We ran SCAN on orthorhombic Ru-Cu-Al compound RuCuAl$_{2}$ (Cmmm) (under biaxial strain of -0.5% in the (100) plane) and found that its DOS near E$_{F}$ (about ±0.4 eV) is 0.288 states/eV per atom.
We ran r2SCAN meta-GGA on perovskite SrBiO$_{3}$ (under biaxial strain of +3% in the (001) plane) and found that its d$_{max}$ from Bi to its first coordination shell is 2.396 Å and its out-of-plane strain normal to (001) is -2.012 %.
When Ta4BC (P4/mcc) is calculated with r2SCAN meta-GGA, the ΔE$_{f}$ is -0.40 eV/atom.
We ran HSE06@PBE on rhombohedral indium gallium tungsten oxide (In$_{3}$Ga$_{3}$WO$_{12}$) (R3) (under biaxial strain of +2% in the (0001) plane) and found that its theoretical energy band gap is 3.36 eV.
We ran r2SCAN meta-GGA on monoclinic platinum palladium nickel silicide (PtPdNi$_{2}$Si$_{4}$) (Pm) (remark: doubtful: it includes the strain energy of another functional's geometry) and found that its ΔE$_{f}$ is -0.51 eV/atom.
We ran DFT (PBEsol) on orthorhombic CaMgAsI (Pmm2) (under biaxial strain of +1% in the (001) plane) and found that its volume per atom is 36.0 Å³/atom.
When tetragonal scandium indium yttrium nitride (Sc$_{2}$InYN$_{4}$) (P4/mmm) is calculated with DFT (PBEsol), the minimum optical phonon frequency ω$_{min}$ at the Γ point (imaginary modes negative) is 99.36 1/cm.
We ran SevenNet-0 (machine-learned potential) on monoclinic TaNS (P2$_{1}$/c) and found that its ΔE$_{f}$ is -0.88 eV/atom.
We ran DFT (PBE) on orthorhombic scandium cobalt boride (ScCoB$_{4}$) (Pbam) and found that its largest local spin magnetic moment μ$_{spin}$ is 0.000 μ_B.
We ran r2SCAN+D3(BJ) on monoclinic NaP$_{2}$SbSe$_{6}$ (C2) and found that its average Na-site bond length (6 nearest neighbors) is 2.952 Å.
When orthorhombic ordered Hf$_{0.5}$Ti$_{0.5}$N (Pmmn) (under biaxial strain of +0.75% in the (001) plane) is calculated with DFT (PBE), the a is 3.148 Å, the b-axis lattice constant is 4.447 Å, the c-axis length is 6.199 Å, the density is 9.733 g/cm³, the mean NN distance is 2.178 Å and the distance from hafnium to the closest atom in its first coordination shell is 2.193 Å.
When orthorhombic Fe-Co-Pt-Ni compound FeCoPtNi (Pmmm) is calculated with WC (remark: doubtful: it includes the strain energy of another functional's geometry), the ΔE$_{f}$ is -0.12 eV/atom.
When ZrTi3Si4 (Pm) is calculated with DFT (PBEsol), the volume per atom is 15.3 Å³/atom.
When tetragonal tungsten molybdenum niobium oxide (WMoNbO$_{9}$) (P4mm) is calculated with SevenNet-0 (machine-learned potential), the minimum optical phonon frequency ω$_{min}$ at the Γ point (imaginary modes negative) is -225.4 1/cm.
When SiGe (Pmna) is calculated with DFT (PBE), the G$_{H}$ is 54.67 GPa and the isotropic Young's modulus in the Voigt–Reuss–Hill (VRH) scheme is 131.9 GPa.
We ran DFT (PBEsol) on antiperovskite Fe$_{3}$ZnC and found that its net spin moment is 0.81 μ_B/atom.
When rhombohedral yttrium lutetium scandium oxide (YLu$_{2}$ScO$_{6}$) (R3) (+1% biaxial strain in (11$\bar{2}$0), no Poisson relaxation) is calculated with DFT (PBEsol) (remark: doubtful), the hole effective mass (harmonic mean over directions) is 1.204 m_0.
When AsGaSe2Te (R3m) is calculated with DFT-LDA, the volume per atom is 22.5 Å³/atom.
We ran MACE-MPA-0 (machine-learned potential) on RhIrAl2 (P4/mmm) (on the lattice of RhCoAl2) and found that its minimum optical phonon frequency ω$_{min}$ at the Γ point (imaginary modes negative) is 138.5 1/cm.
We ran PBE+D3(BJ) on trigonal ordered Nb$_{0.5}$Ta$_{0.5}$SSe (P3m1) (under biaxial strain of +1.5% in the (0001) plane) and found that its volume per atom is 20.5 Å³/atom.
When a 2D sheet of GaSbSe$_{2}$Te (in-plane strain: +3%, biaxial) is calculated with PET-MAD-S 1.6 (machine-learned potential), the E(ε) − E(0) is 13.67 meV atom⁻¹ and the mean normal membrane stress (tension positive) is 2.605 N/m.
Measurements on unstrained Si (Fd-3m) find a hole mass of 0.52 m_e (density-of-states, heavy and light bands, split-off band excluded). When hexagonal diamond Si (P63/mmc) (-0.5% biaxial strain in the (10-10) plane) is calculated with DFT (PBEsol) (remark: doubtful: the gap is so narrow that the bands may be inverted), the hole effective mass (harmonic mean over directions) is 0.264 m_0.
When trigonal ordered InTe$_{0.25}$Se$_{0.25}$S$_{0.5}$ (P3m1) (under biaxial strain of +2% in the (0001) plane) is calculated with MACE-MPA-0+D3(BJ) (machine-learned potential), the volume per atom is 30.7 Å³/atom.
We ran MACE-MPA-0 (machine-learned potential) on cubic BaSrInBiSe$_{6}$ (F$\bar{4}$3m) and found that its minimum optical phonon frequency ω$_{min}$ at the Γ point (imaginary modes negative) is -75.99 1/cm.